Compound & Symmetry & Theory & Calculated band gap [eV] & lab value \\
\hline
Ba2S3 & P21/c & DD-RSH-CAM with spin-orbit coupling & 3.8 & - \\
Mg14CdZnO16 & P4/mmm & r²SCANh & 4.5 & - \\
lanthanum nickel phosphide LaNiP & P6$_{3}$/mmc, no. 194 & DFT (r2SCAN) & 0.0 & - \\
B1 Mn1 O4 Pb1 & Pnma, no. 62 & hybrid DFT (HSE06) & 2.4 & - \\
GaSb3O6 & Cc & DD-r²SCANH with spin-orbit coupling & 5.1 & - \\
K4 O7 P2 & P6$_{3}$/mmc, no. 194 & hybrid DFT (HSE06) & 5.4 & - \\
As1 In1 Te1 Zn1 & Pmn2$_{1}$, no. 31 & hybrid DFT (HSE06) & 1.1 & - \\
gallium zirconium nitride GaZr$_{3}$N$_{2}$ & P6$_{3}$/mmc, no. 194 & DFT (r2SCAN) & 0.0 & - \\
Lu2S3 & R-3c & hybrid DFT (HSE06) & 3.5 & band gap 3.18 eV (corundum) \\
mercury zinc sulfide HgZn$_{3}$S$_{4}$ & Pmn2$_{1}$, no. 31 & hybrid DFT (HSE06) & 2.4 & - \\
Sc4Sb3S & Cmmm & DFT (r2SCAN) & 0.0 & - \\
H4 Ni3 O5 & Pnma, no. 62 & r²SCAN+U & 2.0 & - \\
Ca4GeN4 & C2/c & DD-r²SCANH with spin-orbit coupling & 3.6 & - \\
alpha-Bi2O2(SeO3) & Aem2 & hybrid DFT (HSE06) & 4.2 & - \\
Mg2Zr5O12 & P-1 & hybrid DFT (HSE06) & 5.7 & - \\
O1 Sb1 Sc2 & Pmmn, no. 59 & DFT (r2SCAN) & 0.0 & - \\
Cd2PI & I-42d & hybrid DFT (HSE06) & 2.0 & - \\
ZnN4H8Cl2 & C2/m & r²SCAN+rVV10 & 5.2 & - \\
indium titanium oxide In$_{2}$Ti$_{2}$O$_{7}$ & C2/m, no. 12 & DD-r²SCANH with spin-orbit coupling & 5.8 & - \\
zinc indium tin phosphide ZnIn$_{2}$SnP$_{4}$ & I-42m, no. 121 & r²SCANh & 1.6 & - \\
Al1 S1 Si1 & R-3m, no. 166 & hybrid DFT (HSE06) & 1.6 & - \\
copper tin telluride Cu$_{5}$Sn$_{2}$Te$_{7}$ & C2, no. 5 & DFT (r2SCAN) & 0.0 & - \\
Al2 As1 Sb1 & P-4m2, no. 115 & DD-r²SCANH with spin-orbit coupling & 1.3 & - \\
calcium-ferrite-type CaCo$_{2}$O$_{4}$ & - & hybrid DFT (HSE06) & 3.5 & - \\